Simulation summary

## AuBa2CdZn4 (Pm)
DFT-PBEsol results
remark: doubtful: it relaxed to a cell whose proportions differ from the given one's by over 8%
formation energy: -0.26 eV per atom

## Co2Si2V (I4/mmm)
MS1 results
formation energy: -0.26 eV per atom